Calculated properties

silicon (110) passivated with hydrogen except at the sites involved, reaction Si2Cl6(g) → Si2Cl5* + Cl* (dissociative adsorption) at two bonded surface atoms (bare Si and bare Si), 1.25 nm² cell; HSE06-D3(BJ)//r²SCAN+rVV10 (remark: its k-points omit Γ, so the gap may be too wide); calculated thin-slab Eg including surface states prior to reaction 1.40 eV; E_HOMO (slab, vs. vacuum, before reaction) -5.37 eV; energy of the slab's lowest unoccupied state relative to the vacuum level before reaction -3.97 eV; calculated thin-slab band gap including surface states at the transition state 2.06 eV; calculated post-reaction bandgap of the thin slab with surface states included and the products still adsorbed 2.50 eV
amorphous Si2N2O terminated with 1.7 NH2, 3.4 OH and 3.4 NH groups per nm², etch step (*NH)(*O)SiF2 + H2O(g) → (*O)SiF2(OH) + *NH2 (H2O breaking the Si-N back bond; once the site has reacted with 1 HF), at the Si that starts bonded to F at 1.58, F at 1.60, O at 1.62 and N at 1.68 Å, whose 1.68 Å bond breaks, 1.18 nm² cell; r²SCAN+rVV10 (remark: one patch of a glass that a learned potential made; one site of one small amorphous model; the surface is metastable, as it has a lower form); calculated Eg of the thin slab before reaction, surface states included 4.40 eV
clean α-quartz SiO2(0001) with its dangling bonds closed by Si-O-Si linkages, reaction H2O → OH* + H* (dissociative adsorption), 1.44 nm² cell; r²SCAN+rVV10 (remark: one edge is a state of the slab's back); calculated thin-slab Eg including surface states prior to reaction 6.52 eV
pristine anatase TiO2(101), etch step SOCl2(g) → Cl (on 1 Ti) + SOCl (on 1 O and 1 Ti) (SOCl2 breaking its S-Cl bond), 1.16 nm² cell; r²SCAN+rVV10; calculated Eg of the thin slab before reaction, surface states included 2.89 eV; calculated band gap of the thin slab at the transition state, including surface states 2.47 eV; calculated bandgap of the thin slab with surface states in the adsorbed-product configuration 2.48 eV
H-Ge(100) surface (2×1, 1 H on each dimer atom), etch step (*Ge)GeF3 + HF(g) → *GeH + GeF4(g) (HF breaking the last Ge-Ge back bond; once the site has reacted with 2 HF), 1.28 nm² cell; HSE06-D3(BJ)//r²SCAN+rVV10 (remark: its k-points omit Γ, so the gap may be too wide; may include the relief of strain in an etched pit); calculated gap between the highest occupied and lowest unoccupied levels of the thin slab, surface states included, after the step and loss of any gaseous product 1.88 eV; slab HOMO energy vs. vacuum after reaction, with any gas-phase product removed -5.14 eV; lowest unoccupied orbital energy ε_LUMO of the slab relative to E_vac (post-step, any volatile product removed) -3.26 eV
AlN(10-10), with one F on each top Al and one H on each top N, etch step *AlF + *NH + HF(g) + HF(g) → *AlF-F + *NH-H + HF(g) (HF splitting its H-F bond over AlF and NH, with a second HF as the proton's relay), 0.93 nm² cell; HSE06-D3(BJ)//r²SCAN+rVV10; calculated Eg of the thin slab before reaction, surface states included 6.05 eV; HOMO level of the slab before the etch step (E_vac = 0) -9.18 eV; slab LUMO energy vs. vacuum before the reaction step -3.14 eV; calculated band gap of the thin slab at the transition state, including surface states 6.00 eV; calculated gap between the highest occupied and lowest unoccupied levels of the thin slab, surface states included, after the step and loss of any gaseous product 6.00 eV; slab HOMO energy vs. vacuum after reaction, with any gas-phase product removed -9.05 eV
(0001)-oriented 4H-SiC in which every outermost silicon atom carries one hydrogen atom, etch step (*C)2SiF2 + HF(g) + H2O(g) → (*C)SiF3 + *CH + H2O(g) (HF breaking the Si-C back bond, with H2O as the proton's relay; once the site has reacted with 1 HF), 0.98 nm² cell; HSE06-D3(BJ)//r²SCAN+rVV10 (remark: on the hexagonally stacked one of this polytype's two terraces); calculated Eg of the thin slab before reaction, surface states included 3.38 eV; HOMO level of the slab before the etch step (E_vac = 0) -6.77 eV; slab LUMO energy vs. vacuum before the reaction step -3.40 eV
clean MgO(100), etch step CF3I(g) → CF3 (on 2 Mg and 1 O) + I (on 2 Mg) (CF3I breaking its C-I bond), 1.41 nm² cell; r²SCAN+rVV10; calculated Eg of the thin slab before reaction, surface states included 4.07 eV; calculated band gap of the thin slab at the transition state, including surface states 1.27 eV; calculated bandgap of the thin slab with surface states in the adsorbed-product configuration 2.77 eV
β-Si3N4(0001) with 6.0 × 10¹⁴ NH2/cm² and 6.0 × 10¹⁴ NH/cm², etch step (*N)2SiF2 + HF(g) + iPrOH(g) → (*N)SiF3 + *NH + CH3(CH(CH3)(OH))(g) (HF breaking the Si-N back bond, with iPrOH as the proton's relay; once the site has reacted with 1 HF; the site also has a dative bond to *NH2), 1.50 nm² cell; HSE06-D3(BJ)//r²SCAN+rVV10; calculated Eg of the thin slab before reaction, surface states included 4.40 eV; HOMO level of the slab before the etch step (E_vac = 0) -5.19 eV; slab LUMO energy vs. vacuum before the reaction step -0.79 eV; calculated gap between the highest occupied and lowest unoccupied levels of the thin slab, surface states included, after the step and loss of any gaseous product 4.40 eV; slab HOMO energy vs. vacuum after reaction, with any gas-phase product removed -5.15 eV; lowest unoccupied orbital energy ε_LUMO of the slab relative to E_vac (post-step, any volatile product removed) -0.75 eV
clean Si(001)-2×1, calculated in a cell of four dimers, neutral Ge atom on Si's site, 1.18 nm² cell; r²SCAN+rVV10 (remark: its k-points omit Γ, so the gap may be too wide); calculated gap of the thin slab with its surface states (with Ge in the top atomic layer) 0.45 eV; calculated gap of the thin slab with its surface states (with Ge in the second atomic layer) 0.47 eV
clean In0.5Ga0.5As(110), etch step HF(g) → F (on 1 In) + H (on 1 As) (HF splitting its H-F bond, starting over In and As), 1.46 nm² cell; HSE06-D3(BJ)//r²SCAN+rVV10 (remark: its k-points omit Γ, so the gap may be too wide; the alloy is an ordered stand-in); calculated Eg of the thin slab before reaction, surface states included 1.97 eV; HOMO level of the slab before the etch step (E_vac = 0) -5.54 eV; slab LUMO energy vs. vacuum before the reaction step -3.57 eV; calculated band gap of the thin slab at the transition state, including surface states 2.00 eV; calculated bandgap of the thin slab with surface states in the adsorbed-product configuration 2.00 eV
fluorinated α-Al2O3(0001), with 15.3 bridging F per nm², etch step *AlF3 + HF(g) → *AlF3-F + H (on 1 O) (HF splitting its H-F bond), 1.37 nm² cell; HSE06-D3(BJ)//r²SCAN+rVV10; calculated Eg of the thin slab before reaction, surface states included 8.68 eV; HOMO level of the slab before the etch step (E_vac = 0) -10.2 eV; slab LUMO energy vs. vacuum before the reaction step -1.52 eV; calculated band gap of the thin slab at the transition state, including surface states 8.06 eV
H-covered InP(001)-2×2, reaction As4(g) → As4* (adsorption of a growth species), one H on each dimer, 1.39 nm² cell; HSE06-D3(BJ)//r²SCAN+rVV10 (remark: its k-points omit Γ, so the gap may be too wide); calculated gap of the thin slab with its surface states (before adsorption) 1.90 eV; highest occupied level of the slab (before adsorption, relative to vacuum) -5.30 eV; lowest unoccupied level of the slab (before adsorption, relative to vacuum) -3.40 eV; calculated gap of the thin slab with its surface states (with the molecule adsorbed) 1.90 eV; highest occupied level of the slab (with the molecule adsorbed, relative to vacuum) -5.12 eV; lowest unoccupied level of the slab (with the molecule adsorbed, relative to vacuum) -3.22 eV
clean amorphous InGaZnO4 surface, reaction HfCl3* → HfCl2* + Cl* (further dissociation; following HfCl4 → HfCl3* + Cl*; the grafted Hf is bonded to three O of the surface), 1.16 nm² cell; r²SCAN+rVV10 (remark: one patch of a glass that a learned potential made; other bonds change too); calculated thin-slab band gap including surface states at the transition state 2.01 eV; calculated post-reaction bandgap of the thin slab with surface states included and the products still adsorbed 2.02 eV
hydrogen-covered (000-1) surface of 4H-SiC, neutral Ga atom on Si's site, 0.98 nm² cell; HSE06-D3(BJ)//r²SCAN+rVV10 (remark: a state is metallic, and so sensitive to the k-mesh; its electronic state is in doubt; its k-points omit Γ, so the gap may be too wide); calculated gap of the thin slab with its surface states (with Ga in the sixth atomic layer) 0.12 eV; highest occupied level of the slab (with Ga in the sixth atomic layer, relative to vacuum) -4.40 eV; lowest unoccupied level of the slab (with Ga in the sixth atomic layer, relative to vacuum) -4.28 eV
bare rutile GeO2(110), etch step HBr(g) → Br (on 1 Ge) + H (on 1 O) (HBr splitting its H-Br bond, starting over Ge and O), 1.07 nm² cell; HSE06-D3(BJ)//r²SCAN+rVV10 (remark: sensitive to the slab's thickness); calculated Eg of the thin slab before reaction, surface states included 3.49 eV; HOMO level of the slab before the etch step (E_vac = 0) -9.17 eV; slab LUMO energy vs. vacuum before the reaction step -5.68 eV; calculated bandgap of the thin slab with surface states in the adsorbed-product configuration 3.07 eV
adsorbate-free monoclinic ZrO2(-111), etch step COF2(g) → COF (on 1 O and 1 Zr) + F (on 1 Zr) (COF2 breaking its C-F bond), 1.33 nm² cell; HSE06-D3(BJ)//r²SCAN+rVV10; calculated Eg of the thin slab before reaction, surface states included 5.25 eV; HOMO level of the slab before the etch step (E_vac = 0) -7.57 eV; slab LUMO energy vs. vacuum before the reaction step -2.32 eV; calculated bandgap of the thin slab with surface states in the adsorbed-product configuration 5.27 eV